First-principles data

| Crystal | Space group | System | Functional | Calculated bandgap energy [eV] |
|---|---|---|---|---|
| Co2C | Pnnm | +1.2% uniaxial strain along [100] | r²SCAN | 0.00 |
| tetragonal Sc₂InN₃ | I4̄m2 | lattice fixed to that of InGa₂N₃ | PBEsol | 1.99 |